Calculated properties

A Nb substitutional on Zr (Nb_Zr) in tetragonal intermetallic ZrIrPtZn in I-4m2, No. 119 (substitution level 1/8) was studied in BEEF-vdW, where its substitution energy equals 1.02 eV.